r²SCAN+U shifted to the HSE06 gap run on Sr4MnF10 (I4/m) finished: long-wavelength limit of the optical refractive index n_∞ = 1.48, ε_∞ = 2.19, refractive index at 589 nm = 1.49, zero-frequency electronic birefringence Δn(0) = 0.000, 589 nm birefringence = 0.000, V-number = 96
r²SCAN run on Y3Rh3Ga8 (Immm) finished: G = 56.1 GPa, Young's modulus = 143 GPa, Poisson's ratio σ = 0.27, density ρ = 7.54 g cm⁻³, incompressibility K = 105 GPa, A_U = 0.16
r²SCAN run on Sc3Ni2RhSn3 (P-62m) finished: Sc 3d PDOS at E_F (states/eV/Sc atom) = 0.48, Ni 3d PDOS at E_F (states/eV/Ni atom) = 0.27, Rh 4d PDOS at E_F (states/eV/Rh atom) = 0.19, Sn 5s PDOS at E_F (states/eV/Sn atom) = 0.008, Sn 5p PDOS at E_F (states/eV/Sn atom) = 0.18
r²SCAN run on SrAg6Ga2 (P4/mmm) finished: average QTAIM charge of Sr = 1.40 e, average QTAIM charge of Ag = -0.18 e, average QTAIM charge of Ga = -0.15 e
r²SCAN run on CaMnIrGe2 (I-4m2) finished: bulk modulus B_0 = 103 GPa
r²SCAN run on CoPd2Cu (R-3m) finished: reflectivity for light of wavelength 450 nm = 63 %, reflectivity for light of wavelength 550 nm = 66 %, reflectivity for light of wavelength 633 nm = 66 %, reflectivity for light of wavelength 650 nm = 66 %
r²SCAN run on CaThH4 (P4/mmm) finished: Ca 3d PDOS at E_F (states/eV/Ca atom) = 0.30, Th 6d PDOS at E_F (states/eV/Th atom) = 0.85, Th 5f PDOS at E_F (states/eV/Th atom) = 0.18, H 1s PDOS at E_F (states/eV/H atom) = 0.008
r²SCAN run on Y2ZrCo (Pnma) finished: bare plasma frequency ω_pl = 2.03 eV, Fermi velocity v_F (rms) = 1.87 ×10⁵ m/s, resistivity–mean free path product (ρλ) = 24.1 ×10⁻¹⁶ Ω m², ħω_p,min = 1.90 eV, maximum plasma energy ħω_p = 2.26 eV, ρλ along the most favorable axis = 19.6 ×10⁻¹⁶ Ω m²
r²SCAN+rVV10 run on C13H9BrF3N (P21/m) finished: average QTAIM charge of C = 0.22 e, average QTAIM charge of H = 0.05 e, average QTAIM charge of N = -1.29 e, average QTAIM charge of Br = 0.00 e, average QTAIM charge of F = -0.68 e
r²SCAN run on AcNiSbH (P3m1) finished: worst-axis ρ_0λ = 20.1 ×10⁻¹⁶ Ω m²
r²SCAN run on Ag3PuF8 (C2/m) finished: calculated band gap in the presence of spin-orbit coupling = 0.00 eV
r²SCAN+rVV10 run on RbCaAlS3 (Cmcm) finished: volume = 26 Å³ per atom
r²SCAN run on CuP2 (copper diphosphide) (Pna21) finished: nearest-neighbour spacing d(P–P) = 2.18 Å, minimum copper–phosphorus bond distance d_min = 2.25 Å
HSE06 run on Ba3SbO (Cmcm) finished: calculated band gap = 0.0 eV
r²SCAN run on Y3Ge2S (Immm) finished: volume = 24 Å³ per atom
r²SCAN+U run on Ca4Mn3AlO10 (Pm) finished: electron density-of-states effective mass = 0.39 m0, effective density of states in the conduction band at 300 K = 6.1e+18 cm⁻³, energy separation to the next conduction band of the same spin = 0.46 eV, energy of the opposite-spin conduction band minimum above the CBM = 0.22 eV, hole effective mass = 2.0 m0, m*_DOS,h = 1.8 m0